{"formula": "single F atom on a freestanding 1H-MoS₂ monolayer with one S vacancy in the top surface", "xc": "r²SCAN+rVV10", "remark": "r2SCAN+rVV10 missed the one such barrier measured; bonds of the sheet break open; the atom probably desorbs more easily than it passes", "activation energy for crossing the sheet downward from its landing site [eV]": 5.96, "barrier to pass through the sheet from where it lands, from below [eV]": 3.47}
{"formula": "SiF₃CH₃* dissociation to CH₃* + SiF₃* on Mo₅Si₃(110)-Si", "xc": "harmonic transition-state theory on rev-vdW-DF2", "remark": "this method missed its lab check on barriers", "log10 of the forward rate constant in s⁻¹ at 200 °C": -7.7, "log10 of the forward rate constant in s⁻¹ at 300 °C": -4.4, "log10 of the forward rate constant in s⁻¹ at 400 °C": -2.2, "log10 of the reverse rate coefficient in s⁻¹ per surface site at 300 °C, for unit coverages of the reacting species": -6.8, "reactive sticking coefficient at 300 °C (log10)": -17.5}
{"formula": "the reaction Si2Cl6* → SiCl2SiCl3* + Cl* on Co/Si-terminated CoSi(100) precovered with 3.4 CO per nm²", "case": "1.17 nm² cell", "xc": "harmonic transition-state theory on optB88-vdW//rev-vdW-DF2", "remark": "the same calculation in rev-vdW-DF2 missed its lab check on clean surfaces' barriers; any barrier to entering the layer is left out; may be too fast, as any rise to the separated fragments isn't counted", "log10 γ (reaction probability per gas-phase collision with the surface, no blocking by the layer, 300 °C)": 0.0}
{"formula": "amorphous indium gallium zinc oxide with an atomic ratio of In:Ga:Zn = 1:1:2", "case": "O atom (neighbours Zn at 2.03 Å (which has 4 O), In at 2.11 Å (6 O), Ga at 2.15 Å (5 O), In at 2.31 Å (4 O), Zn at 2.45 Å (5 O); 3.26 Å from the defect) at an O vacancy holding one H (charge -1; as H on metal; the missing O was bonded to 1 In, 1 Ga and 2 Zn; nearest metals In at 2.0 Å, Zn at 2.0 Å, Zn at 2.1 Å, Ga at 2.2 Å and Zn at 3.4 Å)", "xc": "r²SCAN ΔSCF", "remark": "not checked against measurements; a learned potential made the glass; metals trap two of the electrons, and in HSE06 such forms are almost never as stable as charge +1; without the cell's charged background, about 0.2 eV higher per unit of positive charge", "O 1s core-level binding energy shift relative to the O average in the defect-free film [eV]": -0.89}
{"formula": "Ge on Al's site in a stack of amorphous Al2O3 between Mo(110) electrodes with 6.2 more O per nm²", "case": "2.4 Å from the electrode's outer plane at interface 1, at a site bonded to 5 O, 8.9×10¹³ per cm²", "xc": "GGA-PBEsol", "remark": "one site in one model; includes a wider rearrangement of the stack; only its sign was checked against measurements", "ΔSBH for electrons (positive = increase in effective work function) [eV]": -0.08}
{"formula": "OH on Ir(211) in the presence of preadsorbed EtCp (1.6 ligands/nm²)", "case": "surface cell area 1.82 nm²", "xc": "rev-vdW-DF2", "Bader charge on the adsorbate (net) [e]": -0.44, "adsorption-induced work function change [eV]": -0.03, "highest harmonic vibrational frequency of the adsorbate [cm⁻¹]": 3589}
{"formula": "strontium fluoride (SrF₂)", "sg": "Fm3̄m", "case": "C1 (fluorite) structure, fully relaxed tensile deformation in the [110] direction", "xc": "r²SCAN", "remark": "past the first instability in r2SCAN", "transverse strain ε⊥ orthogonal to [001] and the load under an applied tensile strain of 15% [%]": -4.3, "transverse strain ε⊥ orthogonal to [001] and the load under an applied tensile strain of 17.5% [%]": -4.7, "transverse strain ε⊥ orthogonal to [001] and the load under an applied tensile strain of 20% [%]": -5.2, "transverse strain ε⊥ orthogonal to [001] and the load under an applied tensile strain of 22.5% [%]": -5.5, "transverse strain ε⊥ orthogonal to [001] and the load under an applied tensile strain of 25% [%]": -5.9, "transverse strain ε⊥ orthogonal to [001] and the load under an applied tensile strain of 27.5% [%]": -6.2}
{"formula": "cubic indium oxide", "case": "pair made of a substitutional fluorine impurity at the oxygen site and a substitutional carbon impurity at the oxygen site (F(O)–C(O)), charge 0, spin 1/2, about C1 symmetry, nucleus: In with 1 C at 2.11 Å and 4 O at 2.14 to 2.28 Å, 2.11 Å from the atom with the most spin", "xc": "HSE", "remark": "this charge is never the stable one", "quadrupolar coupling constant CQ of ¹¹⁵In [MHz]": -458, "EFG asymmetry (Vxx − Vyy)/Vzz": 0.09, "Voronoi atomic spin population ρ [electrons]": 0.006, "s-orbital spin population in the atom's PAW sphere [electrons]": -0.009, "d-projected spin magnetization within the atom's PAW sphere [electrons]": 0.007}
{"formula": "alpha-alumina", "case": "pair made of a substitutional magnesium impurity at the aluminum site and a substitutional gallium impurity at the aluminum site (Mg(Al)–Ga(Al)), charge 0, spin 1/2, about C1 symmetry, nucleus: Al with 6 O at 1.83 to 2.00 Å, 1.95 Å from the atom with the most spin", "xc": "DD-PBE0 on HSE06 geometries", "remark": "the isotropic part lacks core polarization", "²⁷Al Fermi contact coupling A_iso [MHz]": -13.9, "²⁷Al dipolar hyperfine coupling b (A∥ = a_iso + 2b) [MHz]": 0.97}
{"formula": "gas-phase oxidative-addition intermediate (reactants Ru(CH₂CHCH₂)₂ + SiH₂Cl₂, product Ru(CH₂CHCH₂)₂(SiH₂Cl)Cl)", "case": "in the singlet state, with the new bonds and those yet to be cleaved", "xc": "ωB97X-D3(BJ)", "silicon–chlorine distance for the bond that the reaction cleaves [angstrom]": 2.13, "Mayer bond order (MBO) of the Si–Cl bond cleaved during the reaction": 0.92, "Ru–Si distance (bond formed in the reaction) [angstrom]": 2.25, "Mayer bond order (MBO) of the Ru–Si bond created during the reaction": 0.75, "Ru–Cl distance (bond formed in the reaction) [angstrom]": 2.71, "Mayer bond order (MBO) of the Ru–Cl bond created during the reaction": 0.31}
{"formula": "amorphous indium gallium zinc oxide with an atomic ratio of In:Ga:Zn = 1:3:6", "case": "Zn atom (bonded to 3 O and 1 H; to 4 O without the defect; 1.58 Å from the defect) at an O vacancy holding one H (charge -1; as H on metal; the missing O was bonded to 4 Zn; nearest metals Zn at 1.6 Å, Zn at 1.8 Å, Zn at 1.8 Å, Zn at 2.3 Å and Zn at 3.1 Å)", "xc": "LAK on r²SCAN geometries", "remark": "such values missed their lab check; a learned potential made the glass; metals trap two of the electrons, and in HSE06 such forms are almost never as stable as charge +1; the sign means little, as η is near 1", "⁶⁷Zn quadrupole coupling constant (C_Q) [MHz]": 9.8}
{"formula": "the aqueous cleavage of the Ge-O bond of Ge(GeH3)3-OGeH3 (a cluster model of germanium's native oxide) by F⁻", "case": "3 further explicit waters, etchant at 1 mol/L, associative path", "xc": "r²SCAN-D4/SMD//B3LYP-D4", "remark": "this method missed its lab check; no saddle was found, so a constrained structure stands in for it", "ΔG of TS1 for Ge-F bond formation at 25 °C with respect to the separate reactants [kJ/mol]": 67.9, "ΔG of TS2 vs. separated reactants (Ge–O cleavage, 25 °C) [kJ/mol]": 77.3}
{"formula": "orthorhombic (Pca2_1) Hf₀.₅Zr₀.₅O₂(001) ferroelectric capacitor with W(110) electrodes at zero bias", "case": "8 cation planes thick, ordered alloy, bcc W strained to fit the film, abrupt single-domain model, polarization counted from cubic fluorite, with Zr in place of all the outermost cations at its top interface, polarized toward the top interface", "xc": "PBEsol with a finer k-mesh on r²SCAN+rVV10 geometries", "remark": "the same calculation in HSE06 missed its lab check", "φBn at the interface where P points from the electrode into the film [eV]": 1.33, "electron Schottky barrier height with polarization pointing toward the interface [eV]": 1.83, "Schottky barrier for holes ΦBp (P away from the contact) [eV]": 2.72, "Schottky barrier for holes ΦBp (P toward the contact) [eV]": 2.22}
{"formula": "W(110) surface with a 1/2 ML (2×1) oxygen overlayer in threefold sites", "case": "F atom (in F5Mo; bonded to Mo; F-Mo 1.85 Å; one of 2 alike) of reacted MoF6 (split into F5Mo (on O and W) and F (on W)), adsorbed at an areal density of 0.88/nm²", "xc": "r²SCAN ΔSCF on r²SCAN+rVV10 geometries", "remark": "not checked against measurements; other products may be lower", "BE(F 1s) + Φ(adsorbate-free surface) − BE(F 1s, F bonded to Mo in MoF₆ gas) [eV]": -4.38, "F 1s BE shift, initial-state part (adsorbate-free surface WF added, reference: F bonded to Mo in gas-phase MoF₆) [eV]": -1.45, "electronic relaxation part of the work-function-corrected fluorine 1s XPS shift vs. F attached to Mo in MoF₆ vapour (Φ of the adsorbate-free surface added) [eV]": -2.93}
{"formula": "Ru(Me-amd)2(CO)2 adsorbed on Ru(10-15) precovered with 5.9 NH per nm²", "case": "1.69 nm² cell, Me-amd: N,N'-dimethylacetamidinate", "xc": "rev-vdW-DF2", "remark": "the layer rearranges into a higher form than its reference, and a lower one may exist; the search may have missed a lower arrangement of the layer", "Bader charge on the adsorbate (net) [e]": -1.31, "adsorption-induced work function change [eV]": -0.25, "highest harmonic vibrational frequency of the adsorbate [cm⁻¹]": 3057}
{"formula": "amorphous In-Zn oxide (In:Zn = 1:1)", "case": "O atom (bonded to 1 In and 3 Zn at 1.90 to 2.16 Å), defect-free, quenched sample 6", "xc": "r²SCAN with semicore states", "remark": "such values missed their lab check; a learned potential made the glass", "NQCC C_Q for ¹⁷O [MHz]": 3.16}